Calculated properties

[PET-OMAD-S+D3(BJ) (machine-learned potential)] ordered MoSe0.5Te1.5 (space group No. 156), under biaxial strain of -1.5% in the (0001) plane: atomic volume = 21 A^3/atom
[PET-MAD-S 1.6 (machine-learned potential)] Mg2TlAl (space group F-43m): atomic volume = 22 A^3/atom
[SevenNet-l3i5 (machine-learned potential)] ordered In0.5Ga0.5S0.5Te0.5 (space group No. 69), pressure: 1 GPa: atomic volume = 27 A^3/atom
[PET-OMat-S (machine-learned potential)] BaAuFeAs2 (space group No. 22): atomic volume = 23 A^3/atom
[DFT-PBE] Sn2NF4Br (space group Pmmm): atomic volume = 22 A^3/atom
[rSCAN] NaTl-type LiAl: atomic volume = 16 A^3/atom
[DFT-PBE] HfWO5 (space group I4mm): atomic volume = 20 A^3/atom
[DFT-PBEsol] TiNbRu4Al2 (space group No. 123), under biaxial strain of +1% in the (001) plane: atomic volume = 14 A^3/atom